DFT results

[r2SCAN] barium iron tantalate (P4/mmm), neutral vacancy on the oxygen sublattice (next to 1 Fe and 1 Ta), calculated in a cell of 30 atoms (remark: not the ground state): mean outward shift of the defect site's first shell of neighbours = -0.002 Å, largest shift of a host atom = 0.152 Å
[MS-PBEl] Co1 Pd1 V2 (110) surface (P4/mmm), film 3.7 angstroms in thickness: work function = 4.37 eV
[r2SCAN+SOC] Pt5 Zr3 (P4/mmm), substitutional titanium impurity at the zirconium site (14-fold site), 1 out of 12 (remark: doubtful: it includes the strain energy of another functional's geometry): substitution energy = 0.46 eV
[PET-OMat-S (machine-learned potential)] Ge1 Pd1 Zr1 (Pnma): formation energy = -0.90 eV per atom
[PBEsol] Zr3Ir2NiZn2Ga (Cm), Sc substituting for Zr (site 1 of 2), 1 in 9: density of states within about 0.4 eV of the Fermi level = 0.644 states/eV per atom
[HSE06] Cu1 Hf1 In1 Pt1 (F-43m): theoretical band gap = 0.00 eV
[MS1] Br2 Cs1 (110) surface (I4/mmm), film 3.4 angstroms in thickness: theoretical band gap = 2.90 eV
[r2SCAN] Mo1 Ru2 Ti3 (P4/mmm): density of states within about 0.2 eV of the Fermi level = 0.660 states/eV per atom